Calculated properties

[DFT-HSE06] HfTi₂B₄ (Immm, No. 71), vanadium dopant on a titanium site, on 1 of 10 sublattice sites: substitution energy E_sub = 0.14 eV
[DFT-PBEsol] H₂V₂O₅ (C2/m, No. 12): electronic DOS in a window of about ±0.2 eV centered on the Fermi energy = 0.290 states/eV per atom, spin polarization near the Fermi level = 92.12 %, largest atomic spin magnetic moment = 0.794 μ_B
[vdW-DF2] Ag₂PdSnF₈(110) slab (P-1, No. 2), thickness t = 11.2 Å: CBM depth below vacuum = 6.04 eV
[DFT (LDA)] Sc₄Ga₃Ge (Pmm2, No. 25), Va_Sc⁰ (next to 6 Ga and 1 Ge), 32-atom host supercell: electronic DOS in a window of about ±0.4 eV centered on the Fermi energy = 0.757 states/eV per atom
[DFT-HSE06] MgCoB (P4/nmm), (100) surface, 10.5 Å film: computed bandgap = 0.00 eV
[PET-OMat-S (machine-learned potential)] SrLaAg₁₀ (Pmmm, No. 47), Laᵢ⁰, 24-atom cell, μi = μi(pure element): ΔEf = 1.02 eV
[HSE03] Ag₄Cu₃ (I4mm, No. 107), Oᵢ⁰, 35-atom host supercell: electronic DOS in a window of about ±0.4 eV centered on the Fermi energy = 0.218 states/eV per atom
[r2SCAN+D3(BJ)+SOC] Ti₂SbTe₂ (R-3m, No. 166), Va_Te⁰, 35-atom cell, μi = μi(pure element) (remark: doubtful: it includes the strain energy of another functional's geometry): ΔEf = 2.83 eV